Computed values

We ran r2SCAN+rVV10 on SiH<sub>3</sub>(NiPr<sub>2</sub>) on GaN(0001), top Ga atoms three-quarters OH-terminated and one-quarter H<sub>2</sub>O-terminated (adsorbed without dissociation, 0.95/nm²) (remark: the slab has an unscreened polarization field; the surface is metastable, as it has a lower form) and found that its shortest nonbonded distance from adsorbate H to surface H is 2.09 Å.